NiCl adsorbed on Si-terminated NiSi2(111) precovered with 15.6 Ni per nm² (1.15 nm² cell) was studied in rev-vdW-DF2, where its shortest adsorbate-surface Ni-Ni bond length equals 2.35 Å, its shortest interfacial Ni–Si bond, adsorbate Ni to surface Si equals 2.41 Å, its shortest interfacial Cl–Ni bond, adsorbate Cl to surface Ni equals 2.30 Å and its d(Ni–Cl) in the adsorbate equals 2.16 Å.